First-principles data

RhAs2O6 (space group P42/mnm) by r²SCAN -> bulk modulus 219 GPa
CuMg2GaSe4 (space group I-4), temperature: 600, bands: hse06, carriers: electrons, doping: 19 by AMSET without the carriers' screening of phonons (r²SCAN's bands fitted to HSE06's, with spin-orbit coupling) -> n-type Seebeck coefficient S (10¹⁹ cm⁻³, 600 K, AMSET) -180 μV K⁻¹, n-type PF_max at 600 K calculated with AMSET 4.4 μW/(cm K²), AMSET power factor at 600 K and optimal electron doping along the most favourable axis 4.5 μW/(cm K²), n-type power factor anisotropy at 600 K (AMSET, best-axis peak over worst-axis value at the same doping) 1.1, peak n-type ZT at 600 K with an assumed lattice thermal conductivity 0.22
Cs2SnTe5 (space group I4/mcm) by Boltzmann equation in r²SCAN+rVV10 -> wave-like tunneling fraction of the lattice thermal conductivity at 300 K from r2SCAN with van der Waals corrections 18.68 %, max/min LTC anisotropy at 300 K (DFT-r2SCAN + BTE) 1.92, smallest eigenvalue of the κL tensor at 300 K (r2SCAN-BTE) 0.45 W/m-K, mean relative phonon linewidth at 300 K (dispersion-corrected r2SCAN) 2.9 %, direction-averaged lattice contribution to the thermal conductivity at 300 K from Boltzmann transport theory at the r2SCAN level 0.59 W/m-K
Zr6C2N (space group P42/mnm), (110) surface by r²SCAN -> surface formation energy 2.14 J m⁻²